1. LaCo$_{3}$O$_{6}$ (space group C2/m, no. 12): HSE06 calculated band gap 4.12 eV